First-principles data

Q: What does transition-state theory on HSE06-D3(BJ)//r2SCAN+rVV10 with a ωB97M-V cluster correction give for the reaction O-H* + ScCp3 → O-Sc(C5H5)2* + CpH (first ligand exchange) on α-cristobalite SiO$_{2}$(101) with a single-silanol density of 4.9 nm⁻² (calculated in a cell of 1.63 square nanometers) (remark: r2SCAN+rVV10 missed its lab check on barriers)?
A: The common logarithm of the rate coefficient in s⁻¹ for reaction from the adsorbed state at T = 100 °C is 8.5, the common logarithm of the rate coefficient in s⁻¹ for reaction from the adsorbed state at T = 200 °C is 9.4, the common logarithm of the rate coefficient in s⁻¹ for reaction from the adsorbed state at T = 300 °C is 10.0 and the common logarithm of the rate coefficient in s⁻¹ for reaction from the adsorbed state at T = 400 °C is 10.4.